DFT results

formula & case & method & remark & ΔE$_B$(O 1s, initial state) with respect to the pristine-film O average [eV] & initial-state ΔBE(O 1s) vs. the same atom without the defect [eV] \\
\hline
a-InGaO (In:Ga = 2:1) & O atom (bonded to 3 In; 3.38 Å from the defect) at interstitial H (charge -1; as a hydroxyl; nearest metals In at 2.1 Å, In at 2.4 Å, In at 2.4 Å, In at 2.7 Å and In at 2.8 Å) & r2SCAN & not checked against measurements; a learned potential made the glass; the structure isn't a minimum in HSE06; it may ionize in a larger cell; metals trap two of the electrons, and in HSE06 such forms are almost never as stable as charge +1; without the cell's charged background, about 0.2 eV higher per unit of positive charge; with the core hole its sign may differ & -0.74 & -0.05 \\
amorphous In-Ga-Zn-O (In:Ga:Zn = 1:4:1) & O atom (bonded to 2 Ga and 2 Zn; 2.69 Å from the defect) at an O vacancy holding one H (charge -1; as H on metal; the missing O was bonded to 1 In, 1 Ga and 2 Zn; nearest metals Zn at 1.9 Å, Zn at 2.0 Å, Ga at 2.2 Å, In at 2.2 Å and Ga at 3.4 Å) & r2SCAN & not checked against measurements; a learned potential made the glass; metals trap two of the electrons, and in HSE06 such forms are almost never as stable as charge +1; includes a lasting rearrangement of the glass; without the cell's charged background, about 0.2 eV higher per unit of positive charge; with the core hole its sign may differ & 0.50 & 0.07 \\
Ga$_2$O$_3$ (amorphous) & O atom (neighbours Ga at 1.87 Å (which has 4 O), Ga at 1.91 Å (3 O), Ga at 1.95 Å (5 O); 3.55 Å from the defect) at an O vacancy (charge 0; the missing O was bonded to 4 Ga; nearest metals Ga at 2.0 Å, Ga at 2.1 Å, Ga at 2.3 Å, Ga at 2.3 Å and Ga at 3.1 Å) & r2SCAN & not checked against measurements; a learned potential made the glass; with the core hole its sign may differ & -0.04 & -1.10 \\
a-InZnO (In:Zn = 1:5) & O atom (bonded to 1 In and 3 Zn; 3.58 Å from the defect) at two interstitial H from a split H2 (charge 0; as one H on metal and a hydroxyl; the metals nearest to either H are Zn at 1.7 Å, Zn at 1.7 Å, Zn at 2.3 Å, Zn at 2.4 Å and Zn at 2.6 Å) & r2SCAN & not checked against measurements; a learned potential made the glass; with the core hole its sign may differ & -0.39 & 0.04 \\
amorphous In-Ga oxide (In:Ga = 1:2) & O atom (bonded to 3 In; 3.05 Å from the defect) at an O vacancy (charge 0; the missing O was bonded to 3 In and 1 Ga; nearest metals Ga at 1.8 Å, In at 2.0 Å, In at 2.0 Å, In at 2.8 Å and In at 3.6 Å) & r2SCAN & not checked against measurements; a learned potential made the glass; with the core hole its sign may differ & -0.13 & -0.09 \\
a-InZnO (In:Zn = 5:1) & O atom (bonded to 3 In; 2.61 Å from the defect) at interstitial H (charge +1; as a hydroxyl; nearest metals In at 2.4 Å, In at 2.6 Å, Zn at 2.8 Å, In at 2.8 Å and In at 2.8 Å) & r2SCAN & not checked against measurements; a learned potential made the glass; without the cell's charged background, about 0.2 eV higher per unit of positive charge; with the core hole its sign may differ & -0.32 & 0.17 \\
a-InZnO (In:Zn = 1:2) & O atom (bonded to 2 In and 3 Zn; 3.95 Å from the defect) at interstitial H (charge +1; as a hydroxyl; nearest metals Zn at 2.4 Å, Zn at 2.5 Å, Zn at 2.5 Å, In at 2.6 Å and Zn at 2.6 Å) & r2SCAN & not checked against measurements; a learned potential made the glass; without the cell's charged background, about 0.2 eV higher per unit of positive charge; with the core hole its sign may differ & 0.05 & 0.13 \\
amorphous In-Zn oxide (In:Zn = 1:3) & O atom (bonded to 1 In and 3 Zn; 3.21 Å from the defect) at interstitial H (charge -1; as a hydroxyl; nearest metals Zn at 2.3 Å, Zn at 2.5 Å, Zn at 2.7 Å, In at 2.7 Å and In at 2.7 Å) & r2SCAN & not checked against measurements; a learned potential made the glass; it may ionize in a larger cell; metals trap two of the electrons, and in HSE06 such forms are almost never as stable as charge +1; without the cell's charged background, about 0.2 eV higher per unit of positive charge; with the core hole its sign may differ & -0.28 & -0.51 \\
a-InGaO (In:Ga = 1:5) & O atom (bonded to 1 In and 2 Ga; to 1 In and 1 Ga without the defect; 3.83 Å from the defect) at interstitial H (charge -1; as a hydroxyl; nearest metals Ga at 2.6 Å, In at 2.7 Å, Ga at 2.8 Å, Ga at 2.9 Å and Ga at 3.2 Å) & r2SCAN & not checked against measurements; a learned potential made the glass; metals trap two of the electrons, and in HSE06 such forms are almost never as stable as charge +1; includes a lasting rearrangement of the glass; without the cell's charged background, about 0.2 eV higher per unit of positive charge; with the core hole its sign may differ & -0.13 & 0.31 \\
amorphous In-Ga-Zn-O (In:Ga:Zn = 4:1:1) & O atom (bonded to 4 In; 3.30 Å from the defect) at an O vacancy (charge +2; the missing O was bonded to 3 In and 2 Zn; nearest metals In at 2.3 Å, Zn at 2.5 Å, In at 2.5 Å, Zn at 2.5 Å and In at 2.6 Å) & r2SCAN & not checked against measurements; a learned potential made the glass; includes a lasting rearrangement of the glass; without the cell's charged background, about 0.2 eV higher per unit of positive charge; with the core hole its sign may differ & -0.25 & -0.08 \\
amorphous In-Zn oxide (In:Zn = 1:1) & O atom (bonded to 3 In; 1.71 Å from the defect) at interstitial H (charge +1; as a hydroxyl; nearest metals Zn at 2.5 Å, Zn at 2.5 Å, In at 2.7 Å, In at 3.0 Å and In at 3.0 Å) & r2SCAN & not checked against measurements; a learned potential made the glass; without the cell's charged background, about 0.2 eV higher per unit of positive charge; with the core hole its sign may differ & 0.16 & 0.40 \\
amorphous In-Ga-Zn oxide (In:Ga:Zn = 1:3:6) & O atom (bonded to 1 In, 1 Ga and 2 Zn; to 1 In, 1 Ga and 1 Zn without the defect; 3.22 Å from the defect) at an O vacancy holding one H (charge -1; as H on metal; the missing O was bonded to 1 In, 1 Ga and 2 Zn; nearest metals Zn at 1.5 Å, Ga at 1.7 Å, Zn at 2.0 Å, In at 2.6 Å and Ga at 3.5 Å) & r2SCAN & not checked against measurements; a learned potential made the glass; metals trap two of the electrons, and in HSE06 such forms are almost never as stable as charge +1; without the cell's charged background, about 0.2 eV higher per unit of positive charge; with the core hole its sign may differ & -0.15 & -0.14 \\
a-GaZnO (Ga:Zn = 2:1) & O atom (bonded to 4 Ga; 2.86 Å from the defect) at an O vacancy holding one H (charge -1; as H on metal; the missing O was bonded to 2 Ga and 1 Zn; nearest metals Ga at 1.8 Å, Ga at 1.9 Å, Ga at 3.1 Å, Ga at 3.1 Å and Zn at 3.3 Å) & r2SCAN & not checked against measurements; a learned potential made the glass; metals trap two of the electrons; without the cell's charged background, about 0.2 eV higher per unit of positive charge; with the core hole its sign may differ & 0.50 & 0.28 \\
amorphous Ga-Zn oxide (Ga:Zn = 1:1) & O atom (bonded to 2 Ga and 1 Zn; 2.67 Å from the defect) (the higher in shift of 2 such) at an O vacancy (charge 0; the missing O was bonded to 3 Ga; nearest metals Ga at 1.6 Å, Ga at 1.7 Å, Ga at 2.4 Å, Zn at 3.0 Å and Zn at 3.4 Å) & r2SCAN & not checked against measurements; a learned potential made the glass; with the core hole its sign may differ & 0.30 & 0.45 \\
melt-quenched amorphous InGaZnO$_4$ (quench rate 3 K/ps) & O atom (bonded to 2 In, 1 Ga and 1 Zn; 3.84 Å from the defect) at an O vacancy holding one H (charge -1; as H on metal; the missing O was bonded to 1 In, 1 Ga and 2 Zn; nearest metals Zn at 1.3 Å, Ga at 1.9 Å, Zn at 1.9 Å, In at 2.6 Å and Ga at 3.2 Å) & r2SCAN & not checked against measurements; a learned potential made the glass; it may ionize in a larger cell; metals trap two of the electrons, and in HSE06 such forms are almost never as stable as charge +1; without the cell's charged background, about 0.2 eV higher per unit of positive charge; with the core hole its sign may differ & 0.52 & 0.16 \\
In$_2$O$_3$ (amorphous) & O atom (bonded to 4 In; to 3 In without the defect; 3.82 Å from the defect) at interstitial H (charge -1; as a hydroxyl; nearest metals In at 2.5 Å, In at 2.6 Å, In at 2.8 Å, In at 2.9 Å and In at 3.3 Å) & r2SCAN & not checked against measurements; a learned potential made the glass; it may ionize in a larger cell; metals trap two of the electrons, and in HSE06 such forms are almost never as stable as charge +1; without the cell's charged background, about 0.2 eV higher per unit of positive charge; with the core hole its sign may differ & -0.48 & -0.25 \\
amorphous In-Ga-Zn oxide (In:Ga:Zn = 2:3:1) & O atom (bonded to 3 Ga; 2.49 Å from the defect) at interstitial H (charge -1; as H on metal; nearest metals Ga at 1.7 Å, In at 2.2 Å, Ga at 2.8 Å, Zn at 2.9 Å and In at 3.0 Å) & r2SCAN & not checked against measurements; a learned potential made the glass; usually not the lowest form at this charge; includes a lasting rearrangement of the glass; without the cell's charged background, about 0.2 eV higher per unit of positive charge; with the core hole its sign may differ & 0.19 & -0.37 \\
amorphous In-Ga-Zn oxide (In:Ga:Zn = 3:2:1) & O atom (bonded to 3 In and 1 Ga; 3.39 Å from the defect) at an O vacancy holding one H (charge -1; as H on metal; the missing O was bonded to 2 In and 2 Ga; nearest metals Ga at 1.6 Å, In at 2.1 Å, Ga at 2.2 Å, In at 2.8 Å and Zn at 3.4 Å) & r2SCAN & not checked against measurements; a learned potential made the glass; it may ionize in a larger cell; metals trap two of the electrons, and in HSE06 such forms are almost never as stable as charge +1; without the cell's charged background, about 0.2 eV higher per unit of positive charge; with the core hole its sign may differ & 0.30 & 0.07 \\
amorphous In-Zn oxide (In:Zn = 2:1) & O atom (bonded to 2 In and 2 Zn; 3.64 Å from the defect) at interstitial H (charge -1; as H on metal; nearest metals In at 1.9 Å, In at 2.0 Å, Zn at 2.5 Å, Zn at 2.8 Å and In at 3.0 Å) & r2SCAN & not checked against measurements; a learned potential made the glass; usually not the lowest form at this charge; without the cell's charged background, about 0.2 eV higher per unit of positive charge; with the core hole its sign may differ & 0.07 & 0.00 \\
amorphous In-Ga-Zn-O (In:Ga:Zn = 2:1:2) & O atom (bonded to 2 In, 1 Ga and 1 Zn; 3.22 Å from the defect) at an O vacancy with one H 2.2 Å away (charge -1; as H on metal; the missing O was bonded to 3 In and 1 Ga; the metals nearest to the vacant site are Ga at 1.6 Å, In at 2.2 Å, In at 2.5 Å, In at 2.5 Å and Ga at 3.4 Å) & r2SCAN & not checked against measurements; a learned potential made the glass; it may ionize in a larger cell; metals trap two of the electrons, and in HSE06 such forms are almost never as stable as charge +1; without the cell's charged background, about 0.2 eV higher per unit of positive charge; with the core hole its sign may differ & 0.25 & -0.16 \\
a-InGaO (In:Ga = 1:1) & O atom (bonded to 1 In and 2 Ga; 3.62 Å from the defect) at interstitial H (charge +1; as a hydroxyl; nearest metals In at 2.4 Å, Ga at 2.4 Å, Ga at 2.5 Å, In at 2.6 Å and In at 3.8 Å) & r2SCAN & not checked against measurements; a learned potential made the glass; without the cell's charged background, about 0.2 eV higher per unit of positive charge; with the core hole its sign may differ & 0.00 & -0.01 \\
amorphous In-Ga-Zn-O (In:Ga:Zn = 5:1:6) & O atom (bonded to 4 In; 2.81 Å from the defect) at an O vacancy with one H 3.7 Å away (charge -1; as H on metal; the missing O was bonded to 2 In and 2 Zn; the metals nearest to the vacant site are Zn at 1.8 Å, In at 2.0 Å, Zn at 2.3 Å, In at 2.7 Å and In at 3.4 Å) & r2SCAN & not checked against measurements; a learned potential made the glass; it may ionize in a larger cell; metals trap two of the electrons, and in HSE06 such forms are almost never as stable as charge +1; without the cell's charged background, about 0.2 eV higher per unit of positive charge; with the core hole its sign may differ & -0.23 & -0.20 \\
a-GaZnO (Ga:Zn = 1:2) & O atom (bonded to 4 Zn; 3.44 Å from the defect) at an O vacancy holding one H (charge +1; as H on metal; the missing O was bonded to 4 Zn; nearest metals Zn at 1.7 Å, Zn at 2.0 Å, Zn at 2.2 Å, Zn at 2.7 Å and Zn at 3.2 Å) & r2SCAN & not checked against measurements; a learned potential made the glass; without the cell's charged background, about 0.2 eV higher per unit of positive charge; with the core hole its sign may differ & -0.04 & -0.14 \\
amorphous In-Ga-Zn oxide (In:Ga:Zn = 10:1:1) & O atom (bonded to 4 In; 3.46 Å from the defect) at interstitial H (charge -1; as H on metal; nearest metals Zn at 1.8 Å, In at 1.9 Å, In at 2.9 Å, In at 3.3 Å and In at 3.4 Å) & r2SCAN & not checked against measurements; a learned potential made the glass; the structure isn't a minimum in HSE06; usually not the lowest form at this charge; without the cell's charged background, about 0.2 eV higher per unit of positive charge; with the core hole its sign may differ & -0.55 & -0.07 \\